Calculated properties

Q: What does r2SCAN+rVV10 give for the reaction O-H* + YCp3 → O-Y(C5H5)2* + CpH (first ligand exchange) on hydroxylated bixbyite Y2O3(111) (3.1 bridging OH nm⁻²) (A = 1.94 nm² per surface cell)?
A: The q_Bader of the reacting H atom at the TS is 0.36 e and the q_Bader of the reacting Y atom at the TS is 2.08 e.

Q: What does r2SCAN+rVV10 give for the reaction N-H* + TiF4 → N-TiF3* + HF (first ligand exchange) on β-Si3N4(0001) with respective NH2 and NH surface densities of 6.0 and 6.0 nm⁻² (in-plane supercell area of 1.50 nm²) (remark: charges from the smooth valence density)?
A: The QTAIM charge on the reacting H atom at the transition state is 0.71 e, the QTAIM charge on the reacting Ti atom at the transition state is 2.31 e and the QTAIM charge on the reacting F atom at the transition state is -0.81 e.